First-principles data

- titanium cobalt germanide TiCoGe2 (Pmn2_1): PET-OMat-S (machine-learned potential) (remark: without LO-TO splitting) highest optical phonon frequency at Γ 288 cm-1
- HfSTe, sheet, +2.4% in-plane biaxial strain: PBEsol (remark: without LO-TO splitting) highest optical phonon frequency at Γ 277 cm-1
- α-Ti (P63/mmc), +0.5% biaxial strain in the (0001) plane: PBEsol (remark: without LO-TO splitting) highest optical phonon frequency at Γ 197 cm-1
- CsCl-type LiMg, at a pressure of 1.5 GPa: PBE (remark: without LO-TO splitting) highest optical phonon frequency at Γ 338 cm-1